Computed values

Task: estimate the rev-vdW-DF2//r²SCAN+rVV10 result for Ni(EtCp)2 adsorbed on α-cristobalite SiO2(101) with 4.9 single silanols per nm² (0.61 intact molecules per nm²) (remark: the same calculation in r2SCAN+rVV10 missed its lab check).
Answer: adsorption energy (negative if bound) -0.81 eV